Computed values

monoclinic CaLaAgTe3 (space group P2_1/m) | r2SCAN+rVV10 | E_f -1.44 eV atom⁻¹
monoclinic C6H6NO6P (space group P2_1) | r2SCAN+rVV10 | E_f -0.64 eV atom⁻¹
monoclinic PbAcO2I (space group P2_1/m) | r2SCAN+rVV10 | E_f -2.33 eV atom⁻¹
tetragonal Y2Rh3PtGe4 (space group P-4m2) | r²SCAN | E_f -0.91 eV atom⁻¹
Mg2MoIr5B2 (space group P4/mbm) | r²SCAN | E_f -0.45 eV atom⁻¹
orthorhombic NiPt3 (space group Pmmn) | r²SCAN | E_f -0.01 eV atom⁻¹
rhombohedral MgAg4As2 (space group R-3m) | r²SCAN | E_f -0.06 eV atom⁻¹
orthorhombic Pt3SnBi2 (space group Cmcm) | r²SCAN | E_f -0.37 eV atom⁻¹
trigonal CeMnIrO6 (space group P-31c) | r2SCAN+U | E_f -1.98 eV atom⁻¹
orthorhombic LaRh5P2 (space group Immm) | r²SCAN | E_f -0.93 eV atom⁻¹
hexagonal SrMg6Ag4 (space group P-6m2) | r²SCAN | E_f -0.17 eV atom⁻¹
triclinic LiMn2TiO6 (space group P1) | r2SCAN+U | E_f -2.39 eV atom⁻¹
tetragonal HfVAl2 (space group P4/mmm) | r²SCAN | E_f -0.33 eV atom⁻¹
orthorhombic Pb2PdF6 (space group Cmce) | r²SCAN | E_f -2.19 eV atom⁻¹
YCuF6 (space group R-3) | r²SCAN | E_f -3.02 eV atom⁻¹
rhombohedral Rb4ThPu3Se8 (space group R-3m) | r2SCAN+rVV10 | E_f -1.84 eV atom⁻¹